First-principles data

According to PBE-D3, PH3 on Zn in MgO(001) has a distance to the site of 2.74 Å and a vacuum-level shift ΔE_vac of -0.41 eV.
According to PBE-D3, CO/NaF(001) has a distance to the site of 2.77 Å and a vacuum-level shift ΔE_vac of 0.048 eV.
At the PBE-D3 level, H2O adsorbed on LiCl(001) under +2% strain shows a distance to the site of 1.98 Å and a vacuum-level shift ΔE_vac of 0.042 eV.
According to PBE-D3, N2/NaF(001) has a distance to the site of 2.69 Å and a vacuum-level shift ΔE_vac of -0.031 eV.